compound  space group  functional  mixing energy relative to CdS and CdSe in the F-43m structure [meV/atom]
ordered CdSe0.25S0.75  P-43m, cubic  PET-OMat-S+D3(BJ) (machine-learned potential)  3.980